First-principles data

compound; symmetry; case; functional; remark; result
the reaction SiI3CH3* → SiI2CH3* + I* on Si-terminated NbSi2(10-12); -; -; r2SCAN+rVV10//rev-vdW-DF2; "the same calculation in rev-vdW-DF2 missed its lab check; an adsorbed state has a lower form, perhaps behind a barrier"; activation barrier relative to the adsorbed reactant 0.26 eV
O vacancy near the SiO2/4H-SiC(11-20) interface; -; 4.7 Å into the amorphous SiO2 from interface 2, at a site bonded to 2 Si; TASK; "one site in one model; a metastable level in HSE06; not converged with the cell's size; the same calculation in HSE06 missed its lab check"; thermodynamic transition level ε(+2/+1) relative to the 4H-SiC valence band maximum 1.41 eV
O-site F dopant in a-InGaZnO4; -; at an O site originally bonded to In at 2.05 Å, In at 2.06 Å, In at 2.12 Å, Fermi level at the conduction band minimum, against ½F2 and ½O2; DFT-r2SCAN; "a learned potential made the glass; not checked against measurements; one site in one model"; E_form, charge state +1 -1.01 eV
sinoite (disilicon dinitride oxide); -; chromium interstitial (Cr(i)), with the pure elements as reservoirs; rev-vdW-DF2 with HSE06 band edges; "a lower state may be missing; not checked against measurements"; "defect formation energy at mid-gap 3.12 eV; ground-state defect charge for E_F − E_V = E_g/2 1 e"
aqueous half-reaction [MoOF2(OH)(H2O)2] + H⁺ + e⁻ ⇌ [MoF2(OH)2(H2O)2]; -; -; ωB97M-V/SMD//B3LYP-D4 with no outer waters; "this method missed its lab check; the method's mean absolute error on like measurements is 0.49 V; a structure keeps a stray imaginary mode"; standard reduction potential vs. SHE -0.13 V
reaction MoCp(CO)2(NO)* + O* → Mo(CO)2(NO)* + cyclo[CH(O)CHCHCHCH]* on Mo(321); -; -; harmonic transition-state theory on rev-vdW-DF2; "this method missed its lab check on barriers; only an estimate, as no saddle converged"; "log10 of the forward rate coefficient in s⁻¹ per surface site at 200 °C, for unit coverages of the reactants -50.5; log10 of the forward rate coefficient in s⁻¹ per surface site at 300 °C, for unit coverages of the reactants -38.9; log10 of the forward rate coefficient in s⁻¹ per surface site at 400 °C, for unit coverages of the reactants -30.8; log₁₀(k_−1/s⁻¹), reverse step, per site with θ = 1 for each reacting adsorbate, T = 300 °C -29.3"
orthorhombic RuSb; Pnma; r2SCAN structure, axes b < a < c; DFT-r2SCAN; -; areal ballistic conductance for transport normal to the (111) plane 0.664 ×10¹⁵ S/m²
bare W(110) surface; -; Cl atom (bonded to 3 W of the surface) of the adsorbed product of the step HfCl4 → HfCl3* + Cl*, coverage 0.88 per nm²; r2SCAN ΔSCF on r2SCAN+rVV10 geometries; "not checked against measurements; the product may have lower forms"; "Cl 2p3/2 binding energy shift relative to Cl bonded to Hf in gas-phase HfCl4 (work function of the adsorbate-free surface added) -1.60 eV; initial-state contribution to the Cl 2p3/2 core-level shift relative to Cl bonded to Hf in gas-phase HfCl4, with the work function of the adsorbate-free surface added 1.41 eV; Cl 2p3/2 core-level shift minus its initial-state part, both relative to Cl bonded to Hf in gas-phase HfCl4 and with the adsorbate-free surface work function added -3.01 eV"
thermal ALD of IrAl on Al/Ir-terminated IrAl(110) from Ir(EtCp)(cod), then Al(N(CH3)2)3, then H2; -; doses: 10 Pa for 2 s then 100 Pa for 10 s then 100 Pa for 10 s, with 5 s purges, cod: 1,5-cyclooctadiene; a mean-field microkinetic model on RPBE//rev-vdW-DF2 (worse than guessing on published processes); "this model missed its lab check; the model has no sink for the precursor's carbon, so any that stays limits growth; no growth of IrAl, with solid AlN favoured; that may be false, as this functional puts deposition too far uphill"; "net growth per cycle (GPC) of Al at 200 °C 0.00 atoms/nm²; net growth per cycle (GPC) of Ir at 200 °C 0.00 atoms/nm²; net growth per cycle (GPC) of Al at 300 °C 0.00 atoms/nm²; net growth per cycle (GPC) of Ir at 300 °C 0.00 atoms/nm²"
OH-terminated a-MoO3 (4.1 OH/nm²) as a model for molybdenum native oxide; -; reaction O-H* + Ru(tmm)(CO)3 → O-Ru(CO)3(tmm·H)* (Ru(tmm)(CO)3 = tricarbonyl(trimethylenemethane)ruthenium), 1.46 nm² cell; optB88-vdW//r2SCAN+rVV10; "r2SCAN+rVV10 missed its lab check on barriers; one patch of a glass that a learned potential made"; "E_TS − E_IS, with the adsorbed state as initial state (IS) 0.91 eV; energy of the transition state with respect to the separated reactants 0.00 eV"
amorphous In-Ga-Zn-O (In:Ga:Zn = 2:1:3); -; Zn atom (bonded to 4 O at 1.92 to 2.07 Å) (the 3rd highest in coupling of 3 such), defect-free, quenched sample 2; r2SCAN with semicore states; "such values missed their lab check; a learned potential made the glass"; ⁶⁷Zn quadrupole coupling constant (C_Q) 16.1 MHz
gaseous Al(OH)3; -; name: trihydroxoaluminium; ωB97M-V//ωB97X-D3(BJ); -; change in cation energy upon geometry optimization from the neutral structure -0.87 eV
Heusler CuAuZn2; -; r2SCAN structure; DFT-PBEsol; the lattice has imaginary phonons at 295 K in one or more functionals; "areal ballistic conductance for transport normal to the (001) plane 0.940 ×10¹⁵ S/m²; areal ballistic conductance for transport normal to the (110) plane 0.920 ×10¹⁵ S/m²; areal ballistic conductance for transport normal to the (111) plane 0.957 ×10¹⁵ S/m²"
pre-reaction complex of the gas-phase oxidative addition Ni(CO)3 + CH3OH → NiH(CH3O)(CO)3; -; singlet; PW6B95-D3(BJ)//ωB97X-D3(BJ); not checked against measurements; 298 K enthalpy referenced to the isolated reactants -19.4 kJ mol⁻¹
In-substituted wurtzite AlN (33.3% cation-site substitution); -; (0001) film at -1% biaxial strain, one quasi-random Al32In16N48 cell, lowest unconstrained path found for polarization reversal in 48 formula units; r2SCAN+rVV10; -; "V/N_cation at the transition state 24.03 Å^3; c/a at the transition state 1.679; calculated band gap (at the transition state) 2.12 eV"
amorphous In-Ga-Zn-O (In:Ga:Zn = 2:3:1); -; "O atom (bonded to 1 In, 2 Ga and 1 Zn; 3.75 Å from the defect) at interstitial H (charge -1; as H on metal; nearest metals Zn at 1.6 Å, Ga at 2.6 Å, Ga at 2.7 Å, Ga at 3.1 Å and Ga at 3.1 Å)"; DFT-r2SCAN; "not checked against measurements; a learned potential made the glass; usually not the lowest form at this charge; without the cell's charged background, about 0.2 eV higher per unit of positive charge; with the core hole its sign may differ"; "initial-state O 1s binding energy relative to the average for oxygen in the defect-free film -0.11 eV; initial-state ΔBE(O 1s) vs. the same atom without the defect -0.17 eV"
surface reaction HCHO_ads → HCO_ads + H_ads on Ir(111) with 13.6 × 10¹⁴ cm⁻² of preadsorbed F; -; 1.03 nm² cell; harmonic transition-state theory on optB88-vdW//rev-vdW-DF2; "the same calculation in rev-vdW-DF2 missed its lab check on clean surfaces' barriers; any barrier to entering the layer is left out"; base-10 logarithm of the reaction probability per incident gas molecule at 300 °C, if not blocked by the layer 0.0
bare (100)-oriented Si surface reconstructed into a p(2×2) pattern of tilted dimers; -; reaction SiH3Cl → SiH3* + Cl*, 1.18 nm² cell; optB88-vdW//r2SCAN+rVV10; "r2SCAN+rVV10 missed its lab check on barriers; a lower path may exist"; "E_TS − E_IS, with the adsorbed state as initial state (IS) 0.24 eV; energy of the transition state with respect to the separated reactants -0.30 eV"
NiSi; Pnma; free-standing 0.84 nm thick (001) film, 12 atomic layers, both faces Si-terminated and cut 0.59 Å above the next Ni layer, with 5.9 Cl atoms/nm² adsorbed in an ordered layer on the top face; DFT-r2SCAN; -; Fermi-level DOS normalized per conductor atom 0.368 states/(eV atom)
reaction Al(N(CH3)2)* → Al* + N(CH3)2* on Al/Sc-terminated Al3Sc(111); -; -; harmonic transition-state theory on optB88-vdW//rev-vdW-DF2; the same calculation in rev-vdW-DF2 missed its lab check on barriers; "log₁₀ of the forward rate constant k_f (s⁻¹) at 200 °C 7.7; log₁₀ of the forward rate constant k_f (s⁻¹) at 300 °C 8.5; log₁₀ of the forward rate constant k_f (s⁻¹) at 400 °C 9.1; log₁₀(k_−1/s⁻¹), reverse step, per site with θ = 1 for each reacting adsorbate, T = 300 °C 9.5"
O-substituted N site in an a-Ta2O5 layer stack contacted by TiN(001) electrodes; -; in the electrode's outer plane at interface 1, at a site bonded to 1 Ta + 5 Ti, 8.6×10¹³ per cm²; DFT-r2SCAN; "one site in one model; the oxide holds a little charge at the Fermi level; only its sign was checked against measurements"; ΔSBH for electrons (positive = increase in effective work function) -0.15 eV
a-WO3 with 4.1 OH/nm² (W native oxide model); -; "reaction Hf(NMe2)4 → HfC8H24N4(H2)* (in which the surface's O-H bond parts, with what it took from the surface in brackets; Hf(NMe2)4 = tetrakis(dimethylamido)hafnium) at a full inhibitor layer of trimethoxy(propyl)silane (bound by Si(nPr)(OMe)3 + H* → SiC5H13O2* + CH4O; 2.0 per nm²), less one molecule per cell,, 1.46 nm² cell"; HSE06-D3(BJ)//r2SCAN+rVV10; "not checked against measurements; from a constrained structure, not a true saddle; one patch of a glass that a learned potential made"; "energy of the transition state with respect to the separated reactants 2.74 eV; E_TS − E_IS, with the adsorbed state as initial state (IS) 3.87 eV"
OH-terminated m-ZrO2(-111) (4.5 bridging OH nm⁻²); -; "Mo atom (in ClMoO2; bonded to 2 O and Cl, and to 2 O of the surface) of the adsorbed product of the step O-H* + MoO2Cl2 → O-MoO2Cl* + HCl, coverage 0.75 per nm²"; r2SCAN+rVV10; the product may have lower forms; "shortest Mo–O bond length 1.75 Å; longest Mo–O bond 1.78 Å; bond length d(Mo-Cl) 2.28 Å; d_min(Mo_ads–O_surf) 1.78 Å; maximum Mo–O bond distance to the substrate 2.14 Å; height above the topmost non-hydrogen atom of the adsorbate-free surface 1.0 Å"
an O vacancy in a stack of amorphous Al2O3 between Ru(0001) electrodes; -; 5.4 Å from the electrode's outer plane at interface 1, in the amorphous Al2O3, at a site bonded to 3 Al, 10.5×10¹³ per cm²; DFT-r2SCAN; "one site in one model; only metastable here; another charge is nearly as low"; "equilibrium defect charge state at the electrode's Fermi level 0.00 e; Bader electrons gained by the electrode from the defect 0.02; d_min(Al–Al) across the vacancy 2.73 Å"
decomposition CH2N* → CH2* + N* over Si-terminated PtSi(011), indexed with b < a < c; -; -; harmonic transition-state theory on RPBE//rev-vdW-DF2; "the surface itself rearranges; a lower minimum than the products' lies just after the saddle; a much lower path may exist"; log₁₀(k_−1/s⁻¹), reverse step, per site with θ = 1 for each reacting adsorbate, T = 300 °C 3.9
F-terminated α-cristobalite SiO2(101) (4.9 F nm⁻²); -; etch step (*O)3SiF + H2O(g) → (*O)2SiF(OH) + *OH (H2O breaking the Si-O back bond), 1.63 nm² cell; r2SCAN+rVV10; charges from the smooth valence density; "net atomic charge of the reacting Si in the TS from Bader analysis 3.26 e; net atomic charge of the reacting H in the TS from Bader analysis 0.68 e"
amorphous In-Ga-Zn-O (In:Ga:Zn = 2:2:1); -; O atom (bonded to 1 In and 2 Ga at 1.92 to 2.14 Å), defect-free, quenched sample 6; r2SCAN with semicore states; "such values missed their lab check; a learned potential made the glass"; electric quadrupole coupling constant C_Q of the O-17 nucleus 5.69 MHz
AlN; P63mc; threading edge (a-type) dislocation, Burgers vector 1/3⟨11-20⟩, line along [0001], glide plane (1-100), core structure: open 10 ring, dipole array with cores 18 Å apart; HSE06 on r2SCAN geometries; this method missed its lab check; "HOMO position above bulk E_v, bulk bandgap 5.59 eV 1.58 eV; energy of the lowest empty state with respect to the top of the bulk valence band, at a bulk energy gap of 5.59 eV 3.80 eV"
unimolecular decomposition SbFBr2⁻ → F + SbBr2⁻ in vacuum; -; -; ωB97M-V//ωB97X-D3(BJ); "not checked against measurements; a ground state's spin is unsure"; 0 K dissociation energy 4.46 eV
gas-phase dissociative electron attachment e⁻ + GaBr3(NCMe) → GaBr3⁻ + MeCN; -; NCMe: acetonitrile; PBE0-D3(BJ)//ωB97X-D3(BJ); not checked against measurements; E_th (thermochemical, 0 K) -1.23 eV
gas-phase oxidative addition CoCp(CO) + NH3 → CoH(NH2)Cp(CO); -; -; transition-state theory with Eckart tunneling on PW6B95-D3(BJ)//ωB97X-D3(BJ); "the same calculation in ωB97M-V missed its lab check on rates; needs a change of spin, so may be far slower; may be far slower at low pressure"; "log10 k_HPL (singlet pathway, T = 100 °C, k in cm³/molecule/s) -30.2; log10 k_HPL (singlet pathway, T = 200 °C, k in cm³/molecule/s) -26.8; log10 k_HPL (singlet pathway, T = 300 °C, k in cm³/molecule/s) -24.6; log10 k_HPL (singlet pathway, T = 400 °C, k in cm³/molecule/s) -23.0"
gas-phase dissociative electron attachment e⁻ + NEtMe → NEt⁻ + CH3; -; parent molecule: ethylmethylaminyl radical; PBE0-D3(BJ)//ωB97X-D3(BJ); not checked against measurements; E_th (thermochemical, 0 K) 2.92 eV